formula  system  theory  remark  result
Si(100)-(2×1), with one NH2 and one H on each dimer, and every NH2 on the same side of the row versus methylated amorphous SiO2 (a model of SiOCH), with 2.8 Si-CH3 and 1.4 OH per nm²  initial uptake of tricarbonyl(2,3-dimethylbutadiene)ruthenium with no inhibitor, precursor at 10 Pa  transition-state theory on rev-vdW-DF2//r2SCAN+rVV10 (no better than guessing on published processes)  this method missed its lab check on sticking probabilities; first steps on ideal surfaces, not a film's selectivity; one patch of a glass that a learned potential made; the limits are for a further step that takes 1 s or no time; the slab may have a lower form; this approach missed its lab check on selectivity; uptake on SiOCH may be too low  lower bound on log10 of the nitrided Si to SiOCH uptake-rate ratio at 250 °C -3.2; lower bound on log10 of the nitrided Si to SiOCH uptake-rate ratio at 350 °C -2.4; upper limit of log10 of the uptake rate ratio nitrided Si/SiOCH at T = 250 °C -0.7; upper limit of log10 of the uptake rate ratio nitrided Si/SiOCH at T = 350 °C 0.1
amorphous Al2O3 with 7.2 OH per nm², carrying the product of O-H* + Ru(EtCp)(dmpd) → O-Ru(EtCp)* + Hdmpd  H2 adsorbed, 1.11 nm² cell, gas at 10 Pa  transition-state theory on rev-vdW-DF2//r2SCAN+rVV10  not checked against measurements; a bond of the adsorbed molecule is much longer than in the gas; one patch of a glass that a learned potential made; the slab has a lower form  log10 of the fractional coverage of physisorbed or chemisorbed intact molecules in equilibrium with the gas at 250 °C, not counting reactions -9.9
bare iridium(111)  reaction C4H9S* → C4H9* + S* at a full inhibitor layer of butanethiol (bound by BuSH → C4H9S* + ½ H2; 5.7 per nm²), 1.59 nm² cell  RPBE//r2SCAN+rVV10  r2SCAN+rVV10 missed its lab check on layers' densities and losses  kinetic barrier 0.93 eV
a-InGaZnO4 with a surface OH coverage of 6.9 per nm²  reaction O-H* + HfCp(NMe2)3 → O-Hf(NMe2)3* + CpH (HfCp(NMe2)3 = (cyclopentadienyl)tris(dimethylamido)hafnium), 1.16 nm² cell  r2SCAN+rVV10  crowded by its periodic images; one patch of a glass that a learned potential made; the slab has a lower form  atoms-in-molecules (AIM) charge of the reacting H atom at the transition state 0.41 e; atoms-in-molecules (AIM) charge of the reacting Hf atom at the transition state 2.51 e
bare molybdenum(110)  reaction WCl5 → WCl* + Cl* + Cl* + Cl* + Cl*, 1.12 nm² cell  rev-vdW-DF2//r2SCAN+rVV10  not checked against measurements  reaction energy to the adsorbed products, relative to the separated reactants -7.86 eV
Si(110) at 1 ML H coverage (one H on every top-layer Si)  reaction Si3H8 → SiH2(SiH3)* + SiH3* (opening one of the surface's Si-Si bonds), 1.25 nm² cell  HSE06-D3(BJ)//r2SCAN+rVV10  r2SCAN+rVV10 missed its lab check on barriers  activation barrier relative to the adsorbed state 3.04 eV; TS energy relative to separated reactants 2.54 eV
a-Si3N4 surface at coverages of 4.3 nm⁻² for F and 4.3 nm⁻² for NH  reaction F* + Hf(NEtMe)4 → NEtMe* + HfF(NEtMe)3 (Hf(NEtMe)4 = tetrakis(ethylmethylamido)hafnium), 1.16 nm² cell  optB88-vdW//r2SCAN+rVV10  not checked against measurements; its edge-sharing tetrahedra may be unusually reactive; one patch of a glass that a learned potential made; the slab has a lower form  reaction energy to the adsorbed products, relative to the separated reactants -1.71 eV; overall reaction energy, separated reactants to separated products -0.53 eV; product desorption energy 1.18 eV
OH-terminated a-WO3 (4.1 OH/nm²) as a model for tungsten native oxide  reaction O-[C5H13O2Si]* + MoO2Cl2 → O-MoOCl2(O[C5H13O2Si])* at a full inhibitor layer of trimethoxy(propyl)silane (bound by Si(nPr)(OMe)3 + H* → SiC5H13O2* + CH4O; 2.0 per nm²), less one molecule per cell,, 1.46 nm² cell  r2SCAN+rVV10  not checked against measurements; one patch of a glass that a learned potential made  reaction energy to the adsorbed products, relative to the separated reactants -0.17 eV
a-HfO2 with a surface OH coverage of 6.7 per nm²  reaction HfCl4 → HfCl3* + Cl* at a full inhibitor layer of methanethiol (bound by MeSH + OH* → CH3S* + H2O; 3.3 per nm²), 1.19 nm² cell  r2SCAN+rVV10  not checked against measurements; one patch of a glass that a learned potential made  reaction energy to the adsorbed products, relative to the separated reactants -1.54 eV
a-SiO2 at 4.1 OH nm⁻² with surface-bound O-Co(CO)2* from the CpCo(CO)2 + O-H* ligand-exchange step with cyclopentadiene elimination  reaction Co(CO)2* + H2 → CoH(CO)2* + H* (with that H on an atom that held the fragment), 1.45 nm² cell  r2SCAN+rVV10  one patch of a glass that a learned potential made; other bonds change too; the precursor's own reaction is doubtful; the slab has a lower form  atoms-in-molecules (AIM) charge of the reacting O atom at the transition state -1.47 e; atoms-in-molecules (AIM) charge of the reacting Co atom at the transition state 0.81 e
bare W(110)  tetrakis(dimethylamido)molybdenum adsorbed on a full inhibitor layer of aniline (bound by aniline → C6H6N* + ½ H2; 2.7 per nm²), 1.48 nm² cell  transition-state theory on r2SCAN+rVV10  not checked against measurements; with estimated vibrations  Arrhenius desorption activation energy of the intact molecule at 250 °C 0.70 eV; log10(A_des / s⁻¹) for molecular desorption at 250 °C 18.6; lg(k_des/s⁻¹), molecular desorption, T = 150 °C 10.3; lg(k_des/s⁻¹), molecular desorption, T = 250 °C 11.9; lg(k_des/s⁻¹), molecular desorption, T = 350 °C 13.0
Mo native oxide, modeled as a-MoO3 with 4.1 OH/nm²  reaction O-H* + Ru(EtCp)2 → O-Ru(EtCp)* + EtCpH (Ru(EtCp)2 = bis(ethylcyclopentadienyl)ruthenium) at a full inhibitor layer of bis(dimethylamino)dimethylsilane (bound by SiMe2(NMe2)2 + H* → SiC4H12N* + C2H7N; 2.0 per nm²), less one molecule per cell,, 1.46 nm² cell  rev-vdW-DF2//r2SCAN+rVV10  not checked against measurements; from a constrained structure, not a true saddle; one patch of a glass that a learned potential made  TS energy relative to separated reactants 0.93 eV; change in transition-state energy due to the inhibitor (inhibited − uninhibited, most favorable site on each) 0.91 eV
bare copper(111)  reaction HfCp(NMe2)3 → Hf(C5H5)(NMe2)2* + NMe2* (HfCp(NMe2)3 = (cyclopentadienyl)tris(dimethylamido)hafnium) at a full inhibitor layer of butanoic acid (bound by nPrCOOH → C4H7O2* + ½ H2; 6.1 per nm²), 1.48 nm² cell, gas at 10 Pa  transition-state theory on r2SCAN+rVV10  not checked against measurements; a structure isn't fully relaxed; a surface atom is drawn up, over an unknown barrier; from a constrained structure, not a true saddle; its electronic state is in doubt; the final products' energy is unknown; with estimated vibrations  log₁₀ of the net reaction rate per surface site (s⁻¹) at 150 °C, side reactions ignored -45.0; log₁₀ of the net reaction rate per surface site (s⁻¹) at 250 °C, side reactions ignored -37.4; log₁₀ of the net reaction rate per surface site (s⁻¹) at 350 °C, side reactions ignored -32.3
clean TiC (100) facet  reaction MoOCl4 → MoCl4* + O*, 1.21 nm² cell  RPBE//r2SCAN+rVV10  r2SCAN+rVV10 missed its lab check on barriers  activation barrier relative to the adsorbed state 1.78 eV; TS energy relative to separated reactants 0.15 eV
amorphous Si2N2O substrate exposing 1.7 NH2, 3.4 OH and 3.4 NH sites per square nanometer  reaction N-H* + Ru(PhEt)(Et-chd) → N-Ru(Et-chd)(PhEt·H)* (Ru(PhEt)(Et-chd) = (1-ethyl-1,4-cyclohexadiene)(ethylbenzene)ruthenium), 1.18 nm² cell  HSE06-D3(BJ)//r2SCAN+rVV10  not checked against measurements; its edge-sharing tetrahedra may be unusually reactive; one patch of a glass that a learned potential made; the slab has a lower form  reaction energy to the adsorbed products, relative to the separated reactants 0.25 eV
wurtzite CoO(0001) with 5.7 bridging OH per nm² (a model of native cobalt oxide)  reaction C2H5O* → C2H4 + OH* at a full inhibitor layer of ethanol (bound by EtOH + OH* → C2H5O* + H2O; 5.7 per nm²), 1.40 nm² cell  HSE06-D3(BJ)//r2SCAN+rVV10  r2SCAN+rVV10 missed its lab check on layers' densities and losses; the initial surface has a lower form; the reference surface relaxed to a lower form  kinetic barrier 1.93 eV; ΔE_rxn to the adsorbed products 0.53 eV; ΔE_rxn to the separated products 1.14 eV
hexagonal-phase La2O3(0001) hydroxylated to 10.0 OH groups/nm²  reaction MoCl5 → MoCl4* + Cl* at a full inhibitor layer of aniline (bound by aniline + OH* → C6H6N* + H2O; 3.3 per nm²), 1.20 nm² cell, gas at 10 Pa  transition-state theory on HSE06-D3(BJ)//r2SCAN+rVV10  not checked against measurements; a higher saddle may lie on the way; a surface atom is drawn up, over an unknown barrier; an unconfirmed saddle; other bonds change too; the adsorbed precursor is ionized, so this holds only at about one per cell; the inhibitors move aside, over an unknown barrier; the product can fall back, so it assumes a further step that takes 1 s; the slab has a lower form; the surface has many forms, and lower ones may exist; with estimated vibrations  log₁₀ of the net reaction rate per surface site (s⁻¹) at 250 °C, side reactions ignored -4.3; log₁₀ of the net reaction rate per surface site (s⁻¹) at 400 °C, side reactions ignored -6.4; log₁₀ of the net reaction rate per surface site (s⁻¹) at 550 °C, side reactions ignored -7.8
amorphous Ta2O5 with 4.7 OH per nm², carrying the product of O-H* + RuCpEt(CO)2 → O-Ru(C5H5)(CO)2* + C2H6  reaction Ru(C5H5)(CO)2* + H2 → RuH(CO)2* + CpH, 1.27 nm² cell, gas at 10 Pa  transition-state theory on ωB97M-V//r2SCAN+rVV10  not checked against measurements; a higher saddle may lie on the way; one patch of a glass that a learned potential made; other bonds change too; the slab has a lower form  log₁₀ of the net reaction rate per surface site (s⁻¹) at 150 °C, side reactions ignored -13.1; log₁₀ of the net reaction rate per surface site (s⁻¹) at 250 °C, side reactions ignored -10.2; log₁₀ of the net reaction rate per surface site (s⁻¹) at 350 °C, side reactions ignored -8.2; log₁₀ of the net reaction rate per surface site (s⁻¹) at 450 °C, side reactions ignored -6.8
clean NiSi(010) (Pnma setting, b the shortest axis)  reaction Ru(dmbd)(CO)3 → Ru(dmbd)(CO)2* + CO* (Ru(dmbd)(CO)3 = tricarbonyl(2,3-dimethylbutadiene)ruthenium), 1.13 nm² cell, gas at 10 Pa  transition-state theory on rev-vdW-DF2//r2SCAN+rVV10  this method missed its lab check on sticking probabilities; a lower, reacted state exists; includes a rearrangement of the surface; the product can fall back, so it assumes a further step that takes 1 s; the slab has a lower form  log₁₀ of the net reaction rate per surface site (s⁻¹) at 150 °C, side reactions ignored 4.1; log₁₀ of the net reaction rate per surface site (s⁻¹) at 250 °C, side reactions ignored 3.6; log₁₀ of the net reaction rate per surface site (s⁻¹) at 350 °C, side reactions ignored 0.8; log₁₀ of the net reaction rate per surface site (s⁻¹) at 450 °C, side reactions ignored -1.3
bare C54-TiSi2(001) slab  (2,4-dimethylpentadienyl)(ethylcyclopentadienyl)ruthenium adsorbed, 1.57 nm² cell  transition-state theory on optB88-vdW//r2SCAN+rVV10  not checked against measurements; its electronic state is in doubt; the adsorbed molecule has a nearly broken bond; the slab has a lower form  Arrhenius desorption activation energy of the intact molecule at 250 °C 2.74 eV; lg(k_des/s⁻¹), molecular desorption, T = 150 °C -13.6; lg(k_des/s⁻¹), molecular desorption, T = 250 °C -7.4; lg(k_des/s⁻¹), molecular desorption, T = 350 °C -3.2; lg(k_des/s⁻¹), molecular desorption, T = 450 °C -0.1
1 ML H(fcc)/Ru(0001)  reaction Hf(MeCp)2Me(OMe) → Hf(MeCp)2(OMe)* + Me* (Hf(MeCp)2Me(OMe) = methoxo(methyl)bis(methylcyclopentadienyl)hafnium), 1.01 nm² cell, gas at 10 Pa  transition-state theory on r2SCAN+rVV10  this method missed its lab check on sticking probabilities; another reaction may be faster; crowded by its periodic images; from a constrained structure, not a true saddle; with estimated vibrations  log10 of the attempt frequency for reaction from the adsorbed state in s⁻¹ at 250 °C 12.8; lg(k/s⁻¹) for the reaction starting from the adsorbed state, 250 °C 4.9
bare Ge(100), with buckled dimers (p(2×2))  reaction Si3H8 → Si2H5* + SiH3*, 1.28 nm² cell  r2SCAN+rVV10  -  Si-Ge distance at the transition state (a bond that the reaction forms, shorter of two) 2.53 Å; Si-Ge distance at the transition state (a bond that the reaction forms, longer of two) 2.57 Å; Si-Si distance at the transition state, for a bond that the reaction breaks 2.59 Å; TS imaginary frequency (lower bound) 357 cm⁻¹
bare Co(0001)  reaction CCTBA → C12H9Co2O6* + H* (by C-H scission; CCTBA = dicobalt hexacarbonyl tert-butylacetylene), 1.47 nm² cell  RPBE//r2SCAN+rVV10  not checked against measurements  reaction energy to the adsorbed products, relative to the separated reactants -1.03 eV
Si0.5Ge0.5(100), with OH on each dimer's Si and H on its Ge, on alternate sides of the row versus amorphous HfO2 with 6.7 OH per nm²  initial uptake of tetrakis(dimethylamido)hafnium with no inhibitor, precursor at 10 Pa  transition-state theory on ωB97M-V//r2SCAN+rVV10 (no better than guessing on published processes)  r2SCAN+rVV10 missed its lab check on sticking probabilities; first steps on ideal surfaces, not a film's selectivity; one patch of a glass that a learned potential made; this approach missed its lab check on selectivity; uptake on hydroxylated SiGe may be too high  log₁₀ of the hydroxylated SiGe-to-HfO2 uptake rate ratio at 150 °C 0.0; log₁₀ of the hydroxylated SiGe-to-HfO2 uptake rate ratio at 250 °C 0.0; log₁₀ of the hydroxylated SiGe-to-HfO2 uptake rate ratio at 350 °C 0.0